Crystal  Space group  Method  Remark  Result
Bi2STe2  #11  r²SCAN + spin-orbit coupling  The undoped crystal's own electrons and holes change the coefficient by 10 μV/K or more up to 10¹⁹ per cm³ at 300 K, up to 10²⁰ at 600 K and up to 10²¹ at 900 K, and the second set's often at heavier doping and lower temperature too. Those values, of which some even have their sign reversed, hang on the gap, and on giving electrons and holes the same relaxation time. r2SCAN usually makes a gap too narrow. HSE06 gives these bands a gap of 0.18 eV  undoped electrical conductivity normalised by relaxation time τ (third principal axis, 300 K) 0.25 ×10¹⁸ per Ω m s; undoped electrical conductivity normalised by relaxation time τ (third principal axis, 600 K) 1.4 ×10¹⁸ per Ω m s; undoped electrical conductivity normalised by relaxation time τ (third principal axis, 900 K) 2.8 ×10¹⁸ per Ω m s
CHoRh3  #221  HSE06  -  undoped electrical conductivity over relaxation time at 300 K 85 ×10¹⁸ per Ω m s; undoped electrical conductivity over relaxation time at 600 K 90 ×10¹⁸ per Ω m s; undoped electrical conductivity over relaxation time at 900 K 100 ×10¹⁸ per Ω m s
Ta2NiSe5 (TNSe)  #63  r²SCAN + spin-orbit coupling  The undoped crystal's own electrons and holes change the coefficient by 10 μV/K or more up to 10²⁰ per cm³ at 300 K, up to 10²¹ at 600 K and up to 10²¹ at 900 K, and the second set's often at heavier doping and lower temperature too. Those values, of which some even have their sign reversed, hang on the overlap, and on giving electrons and holes the same relaxation time. r2SCAN can close a real gap. HSE06 gives these bands no gap  σ_aa/τ at zero doping and T = 300 K 50 ×10¹⁸ per Ω m s; σ_aa/τ at zero doping and T = 600 K 73 ×10¹⁸ per Ω m s; σ_aa/τ at zero doping and T = 900 K 92 ×10¹⁸ per Ω m s; intrinsic b-axis conductivity normalised by the relaxation time τ at 300 K 1.8 ×10¹⁸ per Ω m s; intrinsic b-axis conductivity normalised by the relaxation time τ at 600 K 1.7 ×10¹⁸ per Ω m s; intrinsic b-axis conductivity normalised by the relaxation time τ at 900 K 1.7 ×10¹⁸ per Ω m s
IrP3Si3  #4  r²SCAN + spin-orbit coupling  -  σ/τ (undoped, best-conducting axis, 900 K) 0.0012 ×10¹⁸ per Ω m s; undoped σ/τ along the second-best conducting axis at 900 K 0.00052 ×10¹⁸ per Ω m s; undoped electrical conductivity normalised by relaxation time τ (third principal axis, 900 K) 0.00024 ×10¹⁸ per Ω m s
Ge4S3Se  #2  r²SCAN + spin-orbit coupling  The undoped crystal's own electrons and holes change the coefficient by 10 μV/K or more up to 10¹⁸ per cm³ at 900 K, and the second set's often at heavier doping and lower temperature too. Those values hang on the gap, and on giving electrons and holes the same relaxation time. r2SCAN usually makes a gap too narrow. HSE06 gives these bands a gap of 1.60 eV  σ/τ (undoped, best-conducting axis, 600 K) 8.5e-05 ×10¹⁸ per Ω m s; σ/τ (undoped, best-conducting axis, 900 K) 0.0095 ×10¹⁸ per Ω m s; undoped σ/τ along the second-best conducting axis at 600 K 3.7e-05 ×10¹⁸ per Ω m s; undoped σ/τ along the second-best conducting axis at 900 K 0.0047 ×10¹⁸ per Ω m s; undoped electrical conductivity normalised by relaxation time τ (third principal axis, 600 K) 2.7e-05 ×10¹⁸ per Ω m s; undoped electrical conductivity normalised by relaxation time τ (third principal axis, 900 K) 0.0038 ×10¹⁸ per Ω m s
As2Er2Ni  #194  r²SCAN + spin-orbit coupling  The undoped crystal's own electrons and holes change the coefficient by 10 μV/K or more up to 10²¹ per cm³ at 300 K, up to 10²¹ at 600 K and up to 10²¹ at 900 K, and the second set's often at heavier doping and lower temperature too. Those values, of which some even have their sign reversed, hang on the overlap, and on giving electrons and holes the same relaxation time. r2SCAN can close a real gap. In the DFT code and without spin-orbit coupling, HSE06 gives these bands no gap  undoped electrical conductivity over relaxation time at 300 K 88 ×10¹⁸ per Ω m s; undoped electrical conductivity over relaxation time at 600 K 92 ×10¹⁸ per Ω m s; undoped electrical conductivity over relaxation time at 900 K 96 ×10¹⁸ per Ω m s
AuBaP  #194  r²SCAN + spin-orbit coupling  The undoped crystal's own electrons and holes change the coefficient by 10 μV/K or more up to 10²⁰ per cm³ at 300 K, up to 10²⁰ at 600 K and up to 10²⁰ at 900 K, and the second set's often at heavier doping and lower temperature too. Those values, of which some even have their sign reversed, hang on the overlap, and on giving electrons and holes the same relaxation time. r2SCAN can close a real gap  σ_aa/τ at zero doping and T = 300 K 28 ×10¹⁸ per Ω m s; σ_aa/τ at zero doping and T = 600 K 32 ×10¹⁸ per Ω m s; σ_aa/τ at zero doping and T = 900 K 39 ×10¹⁸ per Ω m s; σ_c/τ (undoped, 300 K) 9.2 ×10¹⁸ per Ω m s; σ_c/τ (undoped, 600 K) 9.6 ×10¹⁸ per Ω m s; σ_c/τ (undoped, 900 K) 10 ×10¹⁸ per Ω m s
BaTiN2  P4/nmm  r²SCAN + spin-orbit coupling  The undoped crystal's own electrons and holes change the coefficient by 10 μV/K or more up to 10¹⁸ per cm³ at 900 K, and the second set's often at heavier doping and lower temperature too. Those values hang on the gap, and on giving electrons and holes the same relaxation time. r2SCAN usually makes a gap too narrow. HSE06 gives these bands a gap of 1.74 eV  undoped electrical conductivity over relaxation time at 600 K 0.0013 ×10¹⁸ per Ω m s; undoped electrical conductivity over relaxation time at 900 K 0.049 ×10¹⁸ per Ω m s
emplectite BiCuS2  -  r²SCAN + spin-orbit coupling  The undoped crystal's own electrons and holes change the coefficient by 10 μV/K or more up to 10¹⁹ per cm³ at 600 K and up to 10²⁰ at 900 K, and the second set's often at heavier doping and lower temperature too. Those values, of which some even have their sign reversed, hang on the gap, and on giving electrons and holes the same relaxation time. r2SCAN usually makes a gap too narrow. HSE06 gives these bands a gap of 1.07 eV  σ_c/τ (undoped, 300 K) 4.6e-05 ×10¹⁸ per Ω m s; σ_c/τ (undoped, 600 K) 0.027 ×10¹⁸ per Ω m s; σ_c/τ (undoped, 900 K) 0.26 ×10¹⁸ per Ω m s
AsTeY  #62  r²SCAN + spin-orbit coupling  The undoped crystal's own electrons and holes change the coefficient by 10 μV/K or more up to 10²¹ per cm³ at 300 K, up to 10²¹ at 600 K and up to 10²¹ at 900 K, and the second set's often at heavier doping and lower temperature too. Those values, of which some even have their sign reversed, hang on the overlap, and on giving electrons and holes the same relaxation time. r2SCAN can close a real gap. HSE06 gives these bands no gap  intrinsic b-axis conductivity normalised by the relaxation time τ at 300 K 120 ×10¹⁸ per Ω m s; intrinsic b-axis conductivity normalised by the relaxation time τ at 600 K 140 ×10¹⁸ per Ω m s; intrinsic b-axis conductivity normalised by the relaxation time τ at 900 K 160 ×10¹⁸ per Ω m s
Cu2O3Si  #44  r²SCAN + spin-orbit coupling  The undoped crystal's own electrons and holes change the coefficient by 10 μV/K or more up to 10¹⁸ per cm³ at 600 K and up to 10¹⁹ at 900 K, and the second set's often at heavier doping and lower temperature too. Those values, of which some even have their sign reversed, hang on the gap, and on giving electrons and holes the same relaxation time. r2SCAN usually makes a gap too narrow. HSE06 gives these bands a gap of 2.34 eV; The holes are so heavy that they may hop rather than move in bands, which the calculation assumes  undoped electrical conductivity over relaxation time at 600 K 0.0015 ×10¹⁸ per Ω m s; undoped electrical conductivity over relaxation time at 900 K 0.057 ×10¹⁸ per Ω m s
SnGeTe2  R3m  HSE06 + spin-orbit coupling  -  σ_aa/τ at zero doping and T = 300 K 0.92 ×10¹⁸ per Ω m s; σ_aa/τ at zero doping and T = 600 K 4.0 ×10¹⁸ per Ω m s; σ_aa/τ at zero doping and T = 900 K 8.7 ×10¹⁸ per Ω m s; σ_c/τ (undoped, 300 K) 0.75 ×10¹⁸ per Ω m s; σ_c/τ (undoped, 600 K) 3.2 ×10¹⁸ per Ω m s; σ_c/τ (undoped, 900 K) 6.9 ×10¹⁸ per Ω m s
Al6Ge5  #167  HSE06 + spin-orbit coupling  -  σ_aa/τ at zero doping and T = 600 K 0.0079 ×10¹⁸ per Ω m s; σ_aa/τ at zero doping and T = 900 K 0.18 ×10¹⁸ per Ω m s; σ_c/τ (undoped, 600 K) 0.0038 ×10¹⁸ per Ω m s; σ_c/τ (undoped, 900 K) 0.10 ×10¹⁸ per Ω m s
c-elemental silicon  -  r²SCAN + spin-orbit coupling  The undoped crystal's own electrons and holes change the coefficient by 10 μV/K or more up to 10¹⁹ per cm³ at 900 K, and the second set's often at heavier doping and lower temperature too. Those values hang on the gap, and on giving electrons and holes the same relaxation time. r2SCAN usually makes a gap too narrow. HSE06 gives these bands a gap of 1.13 eV  undoped electrical conductivity over relaxation time at 600 K 0.0092 ×10¹⁸ per Ω m s; undoped electrical conductivity over relaxation time at 900 K 0.20 ×10¹⁸ per Ω m s
Ba2Mg2Sb3  #12  HSE06 + spin-orbit coupling  -  undoped electrical conductivity over relaxation time at 600 K 0.011 ×10¹⁸ per Ω m s; undoped electrical conductivity over relaxation time at 900 K 0.15 ×10¹⁸ per Ω m s
Ba4Bi2O  #107  r²SCAN + spin-orbit coupling  The undoped crystal's own electrons and holes change the coefficient by 10 μV/K or more up to 10¹⁸ per cm³ at 600 K and up to 10¹⁹ at 900 K, and the second set's often at heavier doping and lower temperature too. Those values hang on the gap, and on giving electrons and holes the same relaxation time. r2SCAN usually makes a gap too narrow. HSE06 gives these bands a gap of 0.49 eV  σ_aa/τ at zero doping and T = 300 K 0.0011 ×10¹⁸ per Ω m s; σ_aa/τ at zero doping and T = 600 K 0.10 ×10¹⁸ per Ω m s; σ_aa/τ at zero doping and T = 900 K 0.59 ×10¹⁸ per Ω m s; σ_c/τ (undoped, 300 K) 0.00012 ×10¹⁸ per Ω m s; σ_c/τ (undoped, 600 K) 0.012 ×10¹⁸ per Ω m s; σ_c/τ (undoped, 900 K) 0.067 ×10¹⁸ per Ω m s